Simulation summary

compound  symmetry  system  functional  result
CuAlTi2O6  R3, No. 146  (0001) in-plane biaxial strain of -1.5%  DFT (PBEsol)  energy relative to the unstrained cell 6.043 meV/atom; mean in-plane stress, positive in tension -6.703 GPa
NbMoO4  -  two-dimensional (2D) nanosheet, biaxially strained in plane by +3.6%  DFT (PBEsol)  energy relative to the unstrained cell 55.50 meV/atom; mean in-plane stress, positive in tension 9.792 N/m